Calculated properties

## AuCu (P4/mmm), brittle cleavage parallel to the (110) crystallographic plane, CuAu-type (L1₀) structure
r²SCAN results
remark: this method missed its lab check; leaves out plastic flow and lattice trapping
Griffith mode-I fracture toughness (lowest over the crack front's directions): 0.425 MPa m^0.5
Griffith mode-I fracture toughness (highest over the crack front's directions): 0.514 MPa m^0.5

## Ni2Al3 (P-3m1), cleavage on the (11-20) plane, D513 structure
r²SCAN results
remark: this method missed its lab check; leaves out plastic flow and lattice trapping
Griffith mode-I fracture toughness (lowest over the crack front's directions): 0.96 MPa m^0.5
Griffith mode-I fracture toughness (highest over the crack front's directions): 1.00 MPa m^0.5